formula  case  method  remark  result
6-atom Mg cluster on clean beta-phase Si3N4(0001)  most stable three-dimensional or standing geometry  r2SCAN+rVV10  an atom lies within the surface; the surface is metastable, as it has a lower form  shortest Mg-Mg distance within the cluster 3.13 Å; shortest distance to a surface N atom 2.05 Å; net Hirshfeld spin moment on the cluster 0.0 μB; adhesion energy against the free cluster frozen in this shape (positive if bound) 16.90 eV
a 6-atom Mg cluster on monolayer h-BN  lowest heaped or upright form  r2SCAN+rVV10  -  shortest Mg-Mg distance within the cluster 2.92 Å; shortest distance to a surface N atom 2.67 Å; net Bader charge on the cluster 0.21 e; net Hirshfeld spin moment on the cluster 0.0 μB; adhesion energy against the free cluster frozen in this shape (positive if bound) 0.63 eV